## gaseous MnMe, name: methylmanganese
G0W0@ωB97X-D3(BJ)//ωB97X-D3(BJ) results
remark: not checked against measurements; a ground state's spin is unsure
ionization energy of occupied level 7, counted from the highest, degenerate levels grouped: 13.5 eV
ionization energy of occupied level 8, counted from the highest, degenerate levels grouped: 13.8 eV
ionization energy of occupied level 9, counted from the highest, degenerate levels grouped: 21.1 eV

## Cl-covered Ge(001)-2×1, reaction GeH4(g) + Cl* → GeH3* + HCl(g) (exchange with a surface group; the two bonds swap partners) at a surface Ge atom, cell cross-section 2.56 nm² parallel to the surface
RPBE//r2SCAN+rVV10 results
remark: not checked against measurements
binding energy before reaction (negative if bound): 0.20 eV
reaction energy after desorption of the gaseous product, relative to the separated reactants: 0.14 eV
energy of reaction from isolated reactants to adsorbed products, before any product desorbs: 0.79 eV
E_des of the gaseous product: -0.64 eV